F-covered monoclinic HfO₂(-111), 18.3 F atoms/nm², reaction Hf* + 4 F* + 3 HCOOH(g) → Hf vacancy + HfF(HCOO)3(g) + 3 HF(g) at a top Hf atom (originally bonded to 6 F; already out on the surface, 6.3 Å from its lattice site), with surface reconstruction, 1.31 nm² surface cell; rev-vdW-DF2//r2SCAN+rVV10 (remark: r2SCAN+rVV10 missed its lab check on which materials etch; the surface has many rebuilt forms, and lower ones may exist; the surface is metastable, as it has a lower form); ΔE_rxn per atom removed (overall reaction) 2.64 eV
divanadium nitride (V₂N) in P-31m, one O atom captured by the N monovacancy, lowest-energy N site, O coordinated to 6 V; r2SCAN+rVV10 on rescaled r2SCAN geometries (remark: not checked against measurements; includes the vacancy's move to another kind of site); binding energy Eb between the vacancy and the O interstitial (zero-point vibrations omitted, positive if binding is favourable) 2.09 eV; O–vacancy binding energy (relative to interstitial O, positive for attraction, with r2SCAN ZPE correction) 2.10 eV
ruthenium (Ru) in P6₃/mmc, tungsten impurity atom on the (0001) facet, non-reconstructed (01-19) stepped surface, terraces of average width 10.5 Å bounded alternately by A and B steps, for the densely packed B step with triangular microfacets, W line density 1/(8.1 Å) along the step; RPBE on rescaled PBEsol geometries (remark: the same calculation in r2SCAN+rVV10 missed its lab check); energy gain on moving from the preferred terrace site to the preferred step site (positive if more stable at the step) 0.33 eV; change in step line energy upon W segregation from the terrace to the step edge -41 meV/Å; log10 of the step-to-terrace site occupancy ratio (most stable site of each, dilute Boltzmann estimate at 25 °C) 5.7; log10 of the step-to-terrace site occupancy ratio (most stable site of each, dilute Boltzmann estimate at 200 °C) 3.6; log10 of the step-to-terrace site occupancy ratio (most stable site of each, dilute Boltzmann estimate at 400 °C) 2.5
HfO2, recoiling O atom, monoclinic baddeleyite structure, axes a < b < c, β = 99°, bonded to 3 Hf, 192-atom cell at 0 K, kicked along [0.28 -0.91 -1], 45° from pointing at a bonded neighbour, on a line that passes 0.3 Å from the O atom 2.5 Å ahead, one trajectory after a recoil of 39.1 eV; RPBE on r2SCAN geometries (remark: not checked against measurements; the pseudopotentials are a few % off in the closest collision); trajectory maximum of E_pot − E_pot(perfect crystal) 28.80 eV